Computed values

Crystal; System; Functional; ¹⁷O principal hyperfine coupling constant (smallest in magnitude) [MHz]; ¹⁷O principal hyperfine coupling constant (middle by magnitude) [MHz]; Principal component of A(¹⁷O) with the largest absolute value [MHz]; A_iso^core(¹⁷O) [MHz]
α-quartz SiO2; B-C pair (BSi–CSi), charge 0, spin 1/2, about C1 symmetry, nucleus: O with 1 Si at 1.66 Å, with the most spin; HSE06; 97.8; 99.4; -309; 113
monoclinic HfO2; In-vacancy pair (InHf–VO), charge -2, spin 1/2, on the O site with 3 Hf at a mean 2.08 Å, about C1 symmetry, nucleus: O with 3 Hf at 2.04 to 2.14 Å, 3.78 Å from the atom with the most spin; HSE06; -8.41; -8.53; -11.9; 0.70